Within r²SCANh, La3N2F3 in C2/m is found to have an optical dielectric constant of 4.09, a lowest optical phonon frequency at Γ of 69 1/cm and a max. Gamma-point phonon frequency (incl. LO/TO splitting) of 650 1/cm. Within r2SCAN, orthorhombic GeSi₅ in Pbam is found to have a magnetic moment of 0.00 Bohr magnetons per atom.